unsupported (100) nanosheet comprising 6 cationic layers of antipolar Pbca-Hf0.5Zr0.5O2, Miller indices referred to a 10.0 × 5.2 × 5.1 Å cell, alternating Hf and Zr planes, under -3% biaxial strain, clean surfaces | r2SCAN+rVV10 (remark: not checked against measurements; it may have no barrier to the lower form; only metastable) | mean metal–ligand bond distance ⟨d⟩ in metal layer 1 numbered from the surface and averaged over the two faces 2.049 angstrom | mean metal–ligand bond distance ⟨d⟩ in metal layer 2 numbered from the surface and averaged over the two faces 2.088 angstrom | mean metal–ligand bond distance ⟨d⟩ in metal layer 3 numbered from the surface and averaged over the two faces 2.127 angstrom
freestanding (011)-oriented ZrO2 thin film 8 cation layers thick, cut from the ferroelectric orthorhombic Pca2_1 phase, polar axis c, with 1 × (O added as a peroxide) on each face per 38 Å² cell, faces named by its polarization as cut | r2SCAN+rVV10 (remark: not checked against measurements; the film left that phase as it relaxed, and what it became depends on the search) | mean nearest-neighbor cation–anion distance in cation layer 1 from the polarization's positive face 2.094 angstrom | mean nearest-neighbor cation–anion distance in cation layer 2 from the polarization's positive face 2.167 angstrom | mean nearest-neighbor cation–anion distance in cation layer 3 from the polarization's positive face 2.119 angstrom | mean nearest-neighbor cation–anion distance in cation layer 4 from the polarization's positive face 2.133 angstrom | mean nearest-neighbor cation–anion distance in cation layer 5 from the polarization's positive face 2.133 angstrom | mean nearest-neighbor cation–anion distance in cation layer 6 from the polarization's positive face 2.119 angstrom
a free-standing (011) film of 8 cation layers cut from monoclinic (P21/c) HfO2, with 3 H2O taken up on each face per 37 Å² cell | r2SCAN+rVV10 (remark: not checked against measurements) | mean metal–ligand bond distance ⟨d⟩ in metal layer 1 numbered from the surface and averaged over the two faces 2.123 angstrom | mean metal–ligand bond distance ⟨d⟩ in metal layer 2 numbered from the surface and averaged over the two faces 2.113 angstrom | mean metal–ligand bond distance ⟨d⟩ in metal layer 3 numbered from the surface and averaged over the two faces 2.121 angstrom | mean metal–ligand bond distance ⟨d⟩ in metal layer 4 numbered from the surface and averaged over the two faces 2.120 angstrom
free-standing wz-GaN(11-20) (bulk space group P6_3mc, thickness of 10 cation layers), adsorbate density 1 NH3/29 Å² on each face | r2SCAN+rVV10 (remark: not checked against measurements) | mean metal–ligand bond distance ⟨d⟩ in metal layer 1 numbered from the surface and averaged over the two faces 1.905 angstrom | mean metal–ligand bond distance ⟨d⟩ in metal layer 2 numbered from the surface and averaged over the two faces 1.945 angstrom | mean metal–ligand bond distance ⟨d⟩ in metal layer 3 numbered from the surface and averaged over the two faces 1.951 angstrom | mean metal–ligand bond distance ⟨d⟩ in metal layer 4 numbered from the surface and averaged over the two faces 1.948 angstrom | mean metal–ligand bond distance ⟨d⟩ in metal layer 5 numbered from the surface and averaged over the two faces 1.948 angstrom
(001) slab in vacuum with 6 cation layers cleaved from bulk α-PbO2-type TiO2 (space group Pbcn), indices in the a, b, c = 4.5, 5.5, 4.9 Å setting, adsorbate-free | r2SCAN+rVV10 (remark: not checked against measurements) | mean metal–ligand bond distance ⟨d⟩ in metal layer 1 numbered from the surface and averaged over the two faces 1.876 angstrom | mean metal–ligand bond distance ⟨d⟩ in metal layer 2 numbered from the surface and averaged over the two faces 1.935 angstrom | mean metal–ligand bond distance ⟨d⟩ in metal layer 3 numbered from the surface and averaged over the two faces 1.938 angstrom